[PET-OMAD-S (machine-learned potential)] Ga4ZnAs4S in R3m, No. 160: volume = 22 Å³ per atom
[PBEsol] Cu4Ti3Nb2 in P-3m1, No. 164: volume = 15 Å³ per atom